We ran transition-state theory on optB88-vdW//r²SCAN+rVV10 on the reaction [C6H6N]* + Ru(EtCp)(NC4H4) → EtCp* + [C6H6N]Ru(NC4H4) (Ru(EtCp)(NC4H4) = (ethylcyclopentadienyl)(pyrrolyl)ruthenium) at a full inhibitor layer of aniline (bound by aniline → C6H6N* + ½ H2; 5.4 per nm²) on bare Cu(111) (1.48 nm² cell, gas at 10 Pa) (remark: not checked against measurements; a higher saddle may lie on the way; a surface atom is drawn up, over an unknown barrier; no saddle was found; the products lie above the transition state; with estimated vibrations) and found that its base-10 logarithm of the per-site net rate in s⁻¹ at 150 °C, assuming no competing reactions is -43.5, its base-10 logarithm of the per-site net rate in s⁻¹ at 250 °C, assuming no competing reactions is -34.6 and its base-10 logarithm of the per-site net rate in s⁻¹ at 350 °C, assuming no competing reactions is -28.5.
When trimethylgallium adsorbed on a full inhibitor layer of aniline (bound by aniline → C6H6N* + ½ H2; 4.5 per nm²), less one molecule per cell, on TiN(100) (clean surface) (lateral cell area 1.78 nm², under 10 Pa of gas) is calculated with transition-state theory on r²SCAN+rVV10 (remark: not checked against measurements; with estimated vibrations), the log10 of the equilibrium fractional coverage by the intact molecule at 250 °C, ignoring reactions is -5.0.
We ran HSE06-D3(BJ)//r²SCAN+rVV10 on MoO2Cl2 adsorbed on a full inhibitor layer of bis(dimethylamino)dimethylsilane (bound by SiMe2(NMe2)2 + H* → SiC4H12N* + C2H7N; 1.7 per nm²), less one molecule per cell, on amorphous HfO2 with 6.7 OH per nm² (1.19 nm² cell) (remark: not checked against measurements; includes a rearrangement of the surface; one patch of a glass that a learned potential made) and found that its molecular adsorption energy, E(surface + molecule) − E(surface) − E(molecule) is -1.58 eV.
We ran rev-vdW-DF2//r²SCAN+rVV10 on the reaction Co(iPr-amd)2 → Co(iPr-amd)* + iPr-amd* (Co(iPr-amd)2 = bis(N,N'-diisopropylacetamidinato)cobalt) on bare Ru(0001) (1.57 nm² cell) (remark: r2SCAN+rVV10 missed its lab check on barriers; a higher saddle may lie on the way; crowded by its periodic images) and found that its ETS relative to the separated reactants is -3.57 eV.
We ran transition-state theory on rev-vdW-DF2//r²SCAN+rVV10 on methoxo(methyl)bis(methylcyclopentadienyl)hafnium adsorbed on dehydrated a-SiO2 (1.4 free OH nm⁻², strained and exposed Si) (1.45 nm² supercell) (remark: not checked against measurements; one patch of a glass that a learned potential made; the slab has a lower form) and found that its kB T² d ln k_des/dT for molecular desorption at 250 °C is 1.65 eV, its log10(k_des/s⁻¹) for molecular desorption at 150 °C is 2.2, its log10(k_des/s⁻¹) for molecular desorption at 250 °C is 6.0, its log10(k_des/s⁻¹) for molecular desorption at 350 °C is 8.5 and its log10(k_des/s⁻¹) for molecular desorption at 450 °C is 10.3.
When the reaction [C6H6N]* + MoO2Cl2 → Cl* + [C6H6N]MoO2Cl at a full inhibitor layer of aniline (bound by aniline → C6H6N* + ½ H2; 3.9 per nm²) on Mo(110)-(2×1)-O (0.5 ML, threefold hollow sites) (lateral cell area 1.82 nm², under 10 Pa of gas) is calculated with transition-state theory on optB88-vdW//r²SCAN+rVV10 (remark: not checked against measurements; from a constrained structure, not a true saddle; with estimated vibrations), the activation energy for reaction out of the adsorbed state from the Arrhenius equation at 400 °C is 1.52 eV, the log10(k/s⁻¹) from the adsorbed state at 400 °C is -0.4, the log10 of the back-reaction rate constant in s⁻¹ at 400 °C is 3.2 and the log10 of the fraction of impinging molecules that react at 400 °C is -13.2.
We ran transition-state theory on r²SCAN+rVV10 on MoO2Cl2 adsorbed on a full inhibitor layer of aniline (bound by aniline → C6H6N* + ½ H2; 3.5 per nm²) on W(110)-(2×1)-O (0.5 ML, threefold hollow sites) (lateral cell area 1.70 nm², under 10 Pa of gas) (remark: not checked against measurements; with estimated vibrations) and found that its log10 of the equilibrium fractional coverage by the intact molecule at 400 °C, ignoring reactions is -10.2.
When the reaction Ru(acac)3 → Ru(acac)2* + acac* (Ru(acac)3 = tris(acetylacetonato)ruthenium) on hydroxylated m-ZrO2(-111), bridging OH coverage 4.5 nm⁻² (lateral cell area 1.33 nm², under 10 Pa of gas) is calculated with transition-state theory on optB88-vdW//r²SCAN+rVV10 (remark: r2SCAN+rVV10 missed its lab check on sticking probabilities; a lower, reacted state exists; the product can fall back, so it assumes a further step that takes 1 s; with estimated vibrations), the base-10 logarithm of the per-site net rate in s⁻¹ at 150 °C, assuming no competing reactions is 1.1, the base-10 logarithm of the per-site net rate in s⁻¹ at 250 °C, assuming no competing reactions is -0.1, the base-10 logarithm of the per-site net rate in s⁻¹ at 350 °C, assuming no competing reactions is -2.6 and the base-10 logarithm of the per-site net rate in s⁻¹ at 450 °C, assuming no competing reactions is -4.8.
When the reaction [C6H6N]* + MoCl5 → Cl* + [C6H6N]MoCl4 at a full inhibitor layer of aniline (bound by aniline → C6H6N* + H*; 3.6 per nm²), less one molecule per cell, on clean CoSi2(111) terminated by a Si-Co-Si trilayer (1.10 nm² supercell) is calculated with rev-vdW-DF2//r²SCAN+rVV10 (remark: not checked against measurements; from a constrained structure, not a true saddle), the ETS relative to the separated reactants is -1.57 eV and the surface reaction barrier starting from the adsorbed state is 0.23 eV.
When the reaction Si-H* + Ru(dmbd)(CO)3 → Si-Ru(CO)3(dmbd·H)* (Ru(dmbd)(CO)3 = tricarbonyl(2,3-dimethylbutadiene)ruthenium) on Si(100)-(2×1), with one NH2 and one H on each dimer, and every NH2 on the same side of the row (1.18 nm² cell) is calculated with r²SCAN+rVV10 (remark: this method missed its lab check on barriers; the saddle may be that of another motion), the surface reaction barrier starting from the adsorbed state is 1.62 eV and the ETS relative to the separated reactants is 1.00 eV.
When the reaction Ru(dmbd)(CO)3 → Ru(dmbd)(CO)2* + CO (Ru(dmbd)(CO)3 = tricarbonyl(2,3-dimethylbutadiene)ruthenium) on H-terminated Si0.5Ge0.5(100)-(2×1) (one H per dimer atom) (lateral cell area 1.22 nm², under 10 Pa of gas) is calculated with transition-state theory on r²SCAN+rVV10 (remark: not checked against measurements; one random arrangement of the alloy; with estimated vibrations), the Arrhenius activation energy for desorption of the gaseous product at 250 °C is 0.06 eV, the log10(A_des / s⁻¹) for the gaseous product at 250 °C is 12.5 and the decadic logarithm of the rate constant for release of the gaseous product from the surface in s⁻¹ at 250 °C is 11.9.
We ran ωB97M-V//r²SCAN+rVV10 on H2 adsorbed on a full inhibitor layer of butanoic acid (bound by nPrCOOH + OH* → C4H7O2* + H2O; 4.5 per nm²) on amorphous Al2O3 with 7.2 OH per 100 Å² of surface (1.11 nm² supercell) (remark: r2SCAN+rVV10 missed its lab check on layers' densities and losses; one patch of a glass that a learned potential made; the reference surface relaxed to a lower form; the slab has a lower form) and found that its molecular adsorption energy, E(surface + molecule) − E(surface) − E(molecule) is -0.10 eV.
When tricarbonyl(1,3-cyclohexadiene)ruthenium adsorbed on amorphous WO3 with 4.1 OH/nm² (model of the native oxide on W) (1.46 nm² supercell) is calculated with r²SCAN+rVV10 (remark: one patch of a glass that a learned potential made), the Δμ per cell on adsorption (positive for positive end outward) is 0.05 e Å, the zero-point correction to the adsorption energy, ΔE_ZPE is 0.02 eV and the adsorption entropy ΔS_ads at 250 °C and 1 bar, harmonic approximation is -189 J/(mol K).
When the reaction MoCl5 → MoCl4* + Cl* at a full inhibitor layer of butanal (bound by butanal → C4H7O* + ½ H2; 5.4 per nm²) on Pt (111), bare (1.67 nm² supercell) is calculated with optB88-vdW//r²SCAN+rVV10 (remark: not checked against measurements; a product has no bond to the surface, and might desorb; the inhibitors move aside, over an unknown barrier; the reference layer relaxed to a lower form), the reaction energy from the separated reactants to the adsorbed products is -0.19 eV.
When the reaction Mo(cht)(CO)3 → C10H7MoO3* + H* (by C-H scission, and then H2O leaves to the gas, taking the surface's OH with it; Mo(cht)(CO)3 = tricarbonyl(cycloheptatriene)molybdenum) on OH-covered wurtzite CoO(0001) (5.7 bridging OH/nm²) as a model for the native oxide on Co (1.40 nm² supercell) is calculated with HSE06-D3(BJ)//r²SCAN+rVV10 (remark: r2SCAN+rVV10 missed its lab check on barriers; a lower path may exist), the ETS relative to the separated reactants is 0.30 eV.
When the reaction O-H* + Ru(EtCp)(NC4H4) → O-Ru(NC4H4)* + EtCpH (Ru(EtCp)(NC4H4) = (ethylcyclopentadienyl)(pyrrolyl)ruthenium) on amorphous MoO3 with 4.1 OH per nm² (a model of molybdenum's native oxide) (1.46 nm² cell, gas at 10 Pa) is calculated with transition-state theory on HSE06-D3(BJ)//r²SCAN+rVV10 (remark: r2SCAN+rVV10 missed its lab check on sticking probabilities; one patch of a glass that a learned potential made), the log10(k/s⁻¹) from the adsorbed state at 250 °C is -1.2.